Cu(cyclo[CCHCHCHCH])(P(CH3)3) adsorbed on Al-terminated θ-CuAl2(001) by rev-vdW-DF2 (remark: this method missed its lab check; some starts fell apart, so it may be short-lived) -> ΔE$_{form}$ (ref. Cu(s), CH$_4$(g), PH$_3$(g), H$_2$(g)) 5.86 eV
F interstitial in amorphous In-Ga-Zn-O (In:Ga:Zn = 1:2:1), at a site where it rests at charge -1 as a fluoride ion, with F bonded to Ga at 1.91 Å, Fermi level at the conduction band minimum, against ½F2 by hybrid DFT (HSE06) (remark: a learned potential made the glass; not checked against measurements; one site in one model) -> formation energy in charge state -1 -3.18 eV
CCHCHC(C)O* on Ir(211) by rev-vdW-DF2 (remark: this method missed its lab check) -> formation energy taking CH$_4$(g), H$_2$O(g) and H$_2$(g) as reference states 5.04 eV
Rh(cyclo[C(CHCH3)CHCHCHCH])(CO)2 adsorbed on Rh(111) by rev-vdW-DF2 (remark: this method missed its lab check; a ligand is bound by another atom than usual; some starts fell apart, so it may be short-lived) -> ΔE$_{form}$ (ref. Rh(s), CH$_4$(g), H$_2$O(g), H$_2$(g)) 7.57 eV
interstitial fluorine in amorphous indium zinc oxide (In:Zn = 1:1), at a site where it rests at charge -1 as a fluoride ion, with F bonded to In at 2.02 Å, Zn at 2.05 Å, Fermi level at the conduction band minimum, against ½F2 by HISS (remark: a learned potential made the glass; not checked against measurements; one site in one model) -> formation energy in charge state -1 -2.94 eV
SiH$_2$Cl on Si-terminated tetragonal MoSi$_2$(112) in the presence of preadsorbed fluorine (14.5 × 10¹⁴ atoms/cm²), 1.24 nm² cell by optB88-vdW//rev-vdW-DF2 (remark: the same calculation in rev-vdW-DF2 missed its lab check on clean surfaces; the surface itself rearranges; the layer rearranges into a higher form than its reference, and a lower one may exist; the layer has a lower arrangement that the search missed; may include a further rebuilding of the surface) -> formation energy taking SiH$_4$(g), HCl(g) and H$_2$(g) as reference states -1.00 eV
Ru(PF$_3$)$_4$ adsorbed on Ru(0001) already carrying 3.8 N adatoms per square nanometre, 1.59 nm² cell by rev-vdW-DF2 (remark: this method missed its lab check on clean surfaces; an adsorbed state may be short-lived) -> ΔE$_{form}$ (ref. Ru(s), HF(g), PH$_3$(g), H$_2$(g)) -8.99 eV, change in adsorption energy relative to the clean surface (positive = weaker binding) 0.47 eV
Me-amd adsorbed on Al/Ni-terminated NiAl(110) precovered with 4.9 CN per nm², 1.64 nm² cell, Me-amd: N,N'-dimethylacetamidinate by r2SCAN+rVV10//rev-vdW-DF2 (remark: the same calculation in rev-vdW-DF2 missed its lab check on clean surfaces) -> formation energy taking CH$_4$(g), NH$_3$(g) and H$_2$(g) as reference states 3.35 eV